Simulation summary

Task: estimate the DFT-r2SCAN result for Nd3Ni6Si2 (space group Im-3m).
Answer: nearest-neighbour Ni–Si distance 2.44 angstrom and nearest-neighbour Nd–Ni distance 2.86 angstrom